Mo₂NiPt (Pmmn)
functional: DFT (r2SCAN)
absorptive part of the interband relative permittivity at 0.5 eV: 71
absorptive part of the interband relative permittivity at 0.75 eV: 55
absorptive part of the interband relative permittivity at 1 eV: 55
absorptive part of the interband relative permittivity at 1.25 eV: 42
absorptive part of the interband relative permittivity at 1.5 eV: 36
absorptive part of the interband relative permittivity at 2 eV: 33

AgTeSe₃ (C2/m)
functional: r2SCAN+rVV10
absorptive part of the interband relative permittivity at 0.5 eV: 1.3
absorptive part of the interband relative permittivity at 0.75 eV: 2.0
absorptive part of the interband relative permittivity at 1 eV: 6.0
absorptive part of the interband relative permittivity at 1.25 eV: 9.2
absorptive part of the interband relative permittivity at 1.5 eV: 16
absorptive part of the interband relative permittivity at 2 eV: 31

CaInSn4 (Cmmm)
functional: DFT (r2SCAN)
absorptive part of the interband relative permittivity at 0.5 eV: 132
absorptive part of the interband relative permittivity at 0.75 eV: 75
absorptive part of the interband relative permittivity at 1 eV: 60
absorptive part of the interband relative permittivity at 1.25 eV: 63
absorptive part of the interband relative permittivity at 1.5 eV: 41
absorptive part of the interband relative permittivity at 2 eV: 25

WPt₅Cu₂ (I4/mmm)
functional: DFT (r2SCAN)
absorptive part of the interband relative permittivity at 0.5 eV: 70
absorptive part of the interband relative permittivity at 0.75 eV: 42
absorptive part of the interband relative permittivity at 1 eV: 39
absorptive part of the interband relative permittivity at 1.25 eV: 50
absorptive part of the interband relative permittivity at 1.5 eV: 45
absorptive part of the interband relative permittivity at 2 eV: 33

Ba₂Pd₄ZnAs₃ (P4̄m2)
functional: DFT (r2SCAN)
absorptive part of the interband relative permittivity at 3 eV: 6.6
absorptive part of the interband relative permittivity at 5 eV: 6.3

Heusler LiNi₂Ge
functional: DFT (r2SCAN)
absorptive part of the interband relative permittivity at 3 eV: 8.6
absorptive part of the interband relative permittivity at 5 eV: 8.1

La₄Cu₃In (Pmm2)
functional: DFT (r2SCAN)
absorptive part of the interband relative permittivity at 3 eV: 9.0
absorptive part of the interband relative permittivity at 5 eV: 4.9

CaLaPtGa (Amm2)
functional: DFT (r2SCAN)
absorptive part of the interband relative permittivity at 0.5 eV: 64
absorptive part of the interband relative permittivity at 0.75 eV: 42
absorptive part of the interband relative permittivity at 1 eV: 51
absorptive part of the interband relative permittivity at 1.25 eV: 28
absorptive part of the interband relative permittivity at 1.5 eV: 19
absorptive part of the interband relative permittivity at 2 eV: 11

MoSi (P4/nmm)
functional: DFT (r2SCAN)
absorptive part of the interband relative permittivity at 3 eV: 15
absorptive part of the interband relative permittivity at 5 eV: 16

FePtAu₂ (P4mm)
functional: DFT (r2SCAN)
absorptive part of the interband relative permittivity at 3 eV: 14
absorptive part of the interband relative permittivity at 5 eV: 6.3

Ca₂RhZn₃ (R3̄m)
functional: DFT (r2SCAN)
absorptive part of the interband relative permittivity at 3 eV: 8.0
absorptive part of the interband relative permittivity at 5 eV: 4.2

YbOsO₃ (Cmcm)
functional: DFT (r2SCAN)
absorptive part of the interband relative permittivity at 3 eV: 0.66
absorptive part of the interband relative permittivity at 5 eV: 5.1

Ag12In3Sn (P4/mmm)
functional: DFT (r2SCAN)
absorptive part of the interband relative permittivity at 3 eV: 6.6
absorptive part of the interband relative permittivity at 5 eV: 3.9

Sr₃O₂F (Cmcm)
functional: DFT (r2SCAN)
absorptive part of the interband relative permittivity at 0.5 eV: 0.06
absorptive part of the interband relative permittivity at 0.75 eV: 2.1
absorptive part of the interband relative permittivity at 1 eV: 5.8
absorptive part of the interband relative permittivity at 1.25 eV: 6.0
absorptive part of the interband relative permittivity at 1.5 eV: 1.6
absorptive part of the interband relative permittivity at 2 eV: 0.42

Sr5Ga2Sn5 (C2/m)
functional: DFT (r2SCAN)
absorptive part of the interband relative permittivity at 0.5 eV: 18
absorptive part of the interband relative permittivity at 0.75 eV: 16
absorptive part of the interband relative permittivity at 1 eV: 22
absorptive part of the interband relative permittivity at 1.25 eV: 19
absorptive part of the interband relative permittivity at 1.5 eV: 19
absorptive part of the interband relative permittivity at 2 eV: 17

La2Ni2Ru (C2/c)
functional: DFT (r2SCAN)
absorptive part of the interband relative permittivity at 0.5 eV: 56
absorptive part of the interband relative permittivity at 0.75 eV: 34
absorptive part of the interband relative permittivity at 1 eV: 35
absorptive part of the interband relative permittivity at 1.25 eV: 34
absorptive part of the interband relative permittivity at 1.5 eV: 32
absorptive part of the interband relative permittivity at 2 eV: 29

AuZn8Ga2 (C2/m)
functional: DFT (r2SCAN)
absorptive part of the interband relative permittivity at 3 eV: 12
absorptive part of the interband relative permittivity at 5 eV: 2.4

Au7Zn2Al (P3m1)
functional: DFT (r2SCAN)
absorptive part of the interband relative permittivity at 0.5 eV: 130
absorptive part of the interband relative permittivity at 0.75 eV: 64
absorptive part of the interband relative permittivity at 1 eV: 28
absorptive part of the interband relative permittivity at 1.25 eV: 16
absorptive part of the interband relative permittivity at 1.5 eV: 9.9
absorptive part of the interband relative permittivity at 2 eV: 4.9

Ca₃In₂Si₄ (C2/m)
functional: DFT (r2SCAN)
absorptive part of the interband relative permittivity at 3 eV: 23
absorptive part of the interband relative permittivity at 5 eV: 6.7

Zr₃NiRhCuAl₃ (P6̄)
functional: DFT (r2SCAN)
absorptive part of the interband relative permittivity at 0.5 eV: 19
absorptive part of the interband relative permittivity at 0.75 eV: 36
absorptive part of the interband relative permittivity at 1 eV: 41
absorptive part of the interband relative permittivity at 1.25 eV: 39
absorptive part of the interband relative permittivity at 1.5 eV: 35
absorptive part of the interband relative permittivity at 2 eV: 26

Y₄GeBiTe₂ (P2/m)
functional: r2SCAN+rVV10
absorptive part of the interband relative permittivity at 0.5 eV: 1.2
absorptive part of the interband relative permittivity at 0.75 eV: 0.28
absorptive part of the interband relative permittivity at 1 eV: 0.23
absorptive part of the interband relative permittivity at 1.25 eV: 3.0
absorptive part of the interband relative permittivity at 1.5 eV: 7.1
absorptive part of the interband relative permittivity at 2 eV: 11

Mg₄In₇Sn (P1̄)
functional: DFT (r2SCAN)
absorptive part of the interband relative permittivity at 3 eV: 5.0
absorptive part of the interband relative permittivity at 5 eV: 1.0

CaRuIn₄ (Pmma)
functional: DFT (r2SCAN)
absorptive part of the interband relative permittivity at 0.5 eV: 34
absorptive part of the interband relative permittivity at 0.75 eV: 21
absorptive part of the interband relative permittivity at 1 eV: 17
absorptive part of the interband relative permittivity at 1.25 eV: 21
absorptive part of the interband relative permittivity at 1.5 eV: 29
absorptive part of the interband relative permittivity at 2 eV: 25

Sc₃PtAg₂ (Cmmm)
functional: DFT (r2SCAN)
absorptive part of the interband relative permittivity at 0.5 eV: 63
absorptive part of the interband relative permittivity at 0.75 eV: 24
absorptive part of the interband relative permittivity at 1 eV: 14
absorptive part of the interband relative permittivity at 1.25 eV: 9.9
absorptive part of the interband relative permittivity at 1.5 eV: 8.1
absorptive part of the interband relative permittivity at 2 eV: 6.7